## LaNb₃O₉ [#11], (10-1) facet, terminated by La over 2 O
r2SCAN meta-GGA results
γ_surf: 0.97 J m⁻²

## erbium pyrogermanate [#92], Sb at the Ge position
DD-RSH-CAM results
remark: 4f levels left out
E(+1/0) - E_VBM: 5.33 eV
E_CBM - E(+1/0): 2.22 eV
E(0/-1) - E_VBM: 5.37 eV
E_CBM - E(0/-1): 2.19 eV

## LiAlSi2O6 [C2/c], Ti on Al's site
r²SCAN with HSE06 band edges results
ZPL energy for hole capture by the 0 charge state: 4.14 eV
relaxation energy E_rel (hole capture, initial charge 0): 1.25 eV
mean phonon energy of the q → q + 1 hole-capture transition with q = 0: 91 meV
lower-bound Huang-Rhys factor for capture of a hole by the defect with charge 0: 13.7
classical activation energy for non-radiative capture of a hole by the defect with charge 0: 1.67 eV
luminescence band maximum for radiative capture of a hole by the defect with charge 0: 2.89 eV

## antiperovskite Fe3SnC [Pm-3m], (100) surface, ending in FeSn over Fe2C
r2SCAN meta-GGA results
E_vac − E_F: 4.27 eV